Simulation summary

| Formula | Space group | System | Method | Remark | Result |
|---|---|---|---|---|---|
| barium palladium sulfide BaPdS2 | Cmcm | N-for-S substitution (N_S) | r2SCAN+rVV10 with HSE06 band edges | further charges may be stable | unpaired electrons (charge +1) 0.00; unpaired electrons (charge 0) 1 |
| ZrO2 | P42/nmc | interstitial Ni | DD-RSH-CAM | further charges may be stable | zero phonon line (hole capture at charge +1) 5.12 eV; relaxation energy (hole capture at charge +1) 1.50 eV; mean phonon energy (hole capture at charge +1) 57 meV; lower bound on the Huang Rhys factor (hole capture at charge +1) 26.4; classical barrier to nonradiative capture (hole capture at charge +1) 2.18 eV; emission peak if radiative (hole capture at charge +1) 3.62 eV |
| YV2Al20 intermetallic | Fd-3m | (110) face, terminated by a half layer of VAl over 2 Al | DFT (r2SCAN) | - | work function 4.23 eV |
| calcium magnesium boride CaMgB14 | Imma | (110) face, terminated by a half layer of Mg over 2 B, from the bulk band edges | DFT (r2SCAN) | - | electron affinity 3.76 eV |
| tetragonal W5Si3 | - | Ge at infinite dilution | DFT (r2SCAN) | it replaces Si | heat of solution at saturation 0.52 eV; change of volume 2.0 Å³ per solute atom |
| Si2ON2 | Cmc21 | Co on Si's site | hybrid DFT (HSE06) | - | transition level above valence band (+1/0) 0.00 eV; transition level below conduction band (+1/0) 6.58 eV; transition level above valence band (0/-1) 1.28 eV; transition level below conduction band (0/-1) 5.30 eV; transition level above valence band (-1/-2) 3.49 eV; transition level below conduction band (-1/-2) 3.10 eV |
| lanthanum yttrium oxide La3YO6 | R-3 | missing O atom (v_O), 18f lattice site located at 0.03, 0.21, 0.41 | r2SCAN with HSE06 band edges | further charges may be stable | emission width at 300 K (hole capture at charge +1) 0.52 eV |
| lithium terbium germanide LiTbGe | P-62m | As at infinite dilution | DFT (r2SCAN) | it replaces Ge | heat of solution at saturation -0.09 eV; change of volume -2.6 Å³ per solute atom |
| V2B3 | Cmcm | dilute O solute on B's site | DFT (r2SCAN) | - | heat of solution at saturation 3.65 eV; change of volume 2.7 Å³ per solute atom |
| Ga4Sb3As | P-43m | As on Ga's site | hybrid DFT (HSE06) | further charges may be stable | transition level above valence band (+2/+1) 0.10 eV; transition level below conduction band (+2/+1) 0.37 eV; transition level above valence band (+1/0) 0.42 eV; transition level below conduction band (+1/0) 0.05 eV |
| BiAs3S6 | P21/m | (10-2) surface, ending in Bi over S | r2SCAN+rVV10 | - | outer atoms move out from slab middle (Bi) -0.11 Å |
| MgHfRhIr intermetallic | F-43m | (100) face, terminated by a half layer of MgHf over RhIr | DFT (r2SCAN) | - | tensile surface stress averaged over directions 3.6 N/m |